DFT results

| formula | space group | system | theory | remark | result | experiment |
|---|---|---|---|---|---|---|
| Y$_{3}$MoS$_{6}$ | R$\bar{3}$, rhombohedral | - | DFT-PBEsol | not the ground state | mean atomic volume 21.3 Å3/atom | - |
| C$_{20}$H$_{12}$Br$_{2}$N$_{4}$O$_{4}$ | Cc, monoclinic | - | mTASK | - | directional harmonic mean hole mass ⟨1/m$_{h}$*⟩⁻¹ 4.190 m0 | - |
| In$_{4}$GaB$_{2}$P$_{7}$ | Imm2, orthorhombic | (010)-plane biaxial strain: +3%, cell clamped out of plane | SCAN | - | calculated band gap 0.65 eV | - |
| Hf$_{8}$NiCo$_{3}$ | P4/mmm, tetragonal | biaxially strained by +1.5% in the (001) plane | DFT-r2SCAN | - | mean atomic volume 18.0 Å3/atom | - |
| In4N3P | Cm | +1.6% biaxial strain in the (001) plane | GFN1-xTB (tight binding) | - | E(ε) − E(0) 3.399 meV/atom; average in-plane normal stress (+ tensile, − compressive) 1.734 GPa | - |
| CrGa | Pm$\bar{3}$m, cubic | uniaxially strained by +1.6% along [111], zero transverse strain | PBEsol+DMFT | - | calculated band gap 0.00 eV | - |
| Ta$_{5}$Mn$_{4}$Ir | P4/mmm, tetragonal | uniaxial strain ∥ [110]: +1.2% | DFT-HSE06 | - | calculated band gap 0.00 eV | - |
| CdIn2SnAs3P | Cm | Cm order with 50% unlike pairs | PET-OMAD-S (machine-learned potential) | - | ΔE$_{f}$ -0.13 eV per atom | - |
| SiPd$_{2}$ | I4/mmm, tetragonal | [100]–[001] shear strain: +3.38% | WC | doubtful | average band velocity magnitude at E$_{F}$ 7.936 10⁵ m/s | - |
| AgAlSTe | P1 | P1 order with 58% unlike pairs | DFT (LDA) | doubtful: it includes the strain energy of another functional's geometry | ΔE$_{f}$ -0.51 eV per atom | - |
| Mg$_{3}$RuPd$_{2}$Ge$_{3}$ | P$\bar{6}$2m, hexagonal | - | DFT-PBEsol | without LO-TO splitting | top zone-centre optical mode 277 cm⁻¹ | - |
| CrIr$_{3}$ | Pm$\bar{3}$m, cubic | uniaxially strained by +1.5% along [111], zero transverse strain | TPSS | - | density of electronic states g(E) within roughly 0.2 eV on either side of the Fermi level 0.722 states/eV per atom; average band velocity magnitude at E$_{F}$ 5.665 10⁵ m/s; spin polarization near the Fermi level 42.26 %; maximum spin magnetic moment on a single atom 1.882 Bohr magnetons; E(ε) − E(0) 6.435 meV/atom; σ$_{uniaxial}$ (tensile > 0) 9.903 GPa | - |
| LaLuGeN2O2 | P3m1 | - | DD-RSH-CAM | - | calculated band gap 3.11 eV | - |
| CsHTe | P2$_{1}$/m, monoclinic | - | DFT-r2SCAN | - | ΔE$_{f}$ -0.68 eV per atom | - |
| tetragonal triuranium silicide | - | biaxially strained by +3.6% in the (100) plane | DFT-r2SCAN | - | lattice constant c 8.842 Å; ρ$_{calc}$ 15.47 g/cc; average nearest-neighbor distance 2.891 Å; minimum first-shell distance around Si 2.920 Å; maximum distance from Si to its first-shell neighbors 3.092 Å; relative change in the (100) interplanar spacing -1.910 % | unstrained U3Si (I4/mcm): density = 15.6 g/cm³; unstrained U3Si (δ, tetragonal, I4/mcm): a = 6.03, c = 8.696 Å |
| 3R-niobium disulfide | R3m, rhombohedral | - | LDA (VWN) | - | calculated band gap 0.00 eV | NbS2 (2H, P63/mmc): band gap = 0 eV (a metal, no gap) |
| TaPtSi | Pnma, orthorhombic | - | GAM | - | ΔE$_{f}$ -0.94 eV per atom | - |
| Ti2Ag5 | I4/mmm | - | MS-B86bl | - | power reflection coefficient at 589 nm 73.30 %; real refractive index (589 nm) 2.030; extinction coefficient at 589 nm 4.608; real refractive index (193 nm) 0.961; extinction coefficient at 193 nm 1.748 | - |
| InAl3SbAs3 | P3m1 | on the lattice of GaAl3SbAs3 | DFT-r2SCAN | - | arithmetic mean of the Voigt and Reuss shear moduli 35.66 GPa; Hill-averaged Young's modulus 93.37 GPa; second-order elastic constant C$_{11}$ 132.9 GPa; second-order elastic constant C$_{12}$ 60.16 GPa; second-order elastic constant C$_{13}$ 46.77 GPa | - |
| In$_{2}$Ga$_{2}$PAsSb$_{2}$ | Amm2, orthorhombic | - | MACE-MPA-0 (machine-learned potential) | without LO-TO splitting | top zone-centre optical mode 291 cm⁻¹ | - |
| Ag$_{3}$AsS$_{4}$ (silver thioarsenate) | Pmn2$_{1}$, orthorhombic | [100]–[010] shear strain: +2.25% | DFT-r2SCAN | doubtful: the cell may not be fully relaxed | CBM effective mass 0.17 m0 | - |
| CoCu5 | C2/m | - | MACE-MPA-0 (machine-learned potential) | - | arithmetic mean of the Voigt and Reuss shear moduli 54.20 GPa; Hill-averaged Young's modulus 143.8 GPa; Poisson's ratio (Hill) 0.326; longitudinal acoustic velocity (polycrystalline average) 4.882 km/s; isotropic aggregate V$_{S}$ 2.480 km/s; Debye temperature Θ$_{D}$ from the average sound velocity 363.2 K | - |
| Ba$_{2}$InBiO$_{6}$ | P4/mmm, tetragonal | P4/mmm chemical order, 33% hetero-pairs | PBE0-1/3 | doubtful: it includes the strain energy of another functional's geometry | energy per atom referenced to the Fm$\bar{3}$m atomic arrangement 36.14 meV/atom | - |
| C$_{6}$H$_{3}$Cl$_{2}$NO$_{2}$ | P2$_{1}$/m, monoclinic | external pressure of 4 GPa | evGW0@r²SCAN | - | calculated smallest direct gap 4.988 eV | - |